Calculated properties

crystal	space group	system	method	volume [Å³ per atom]
ordered Hf₀.₅Ti₀.₅Al₃	P4/mmm, tetragonal	-	r²SCAN	16.4
Hg3Cd2	Fdd2	-	r²SCAN	24.9
ScInS2	P63/mmc	-	r²SCAN	22.5
rhombohedral LaWN₃	-	-	r²SCAN	13.0
BiInSe₃	R3̄m, rhombohedral	spin polarization neglected	rev-vdW-DF2	27.4
Ti₅VC₅	C2/m, monoclinic	-	GGA-PBEsol	10.5
CaCu₃O₄	Pm3̄n, cubic	-	r2SCAN+U	10.7
Li2MgIn	Fm-3m	-	r²SCAN	18.6